Calculated properties

r2SCAN+rVV10 and r2SCAN predicts that BSeF (R3m) has a highest electromechanical coupling k² in the thickness-shear mode of 7.5 %, a maximum effective transverse piezoelectric coefficient e_31,f of 0.46 C/m² and a largest energy harvesting figure of merit e_31,f²/ε of 3.7 GPa.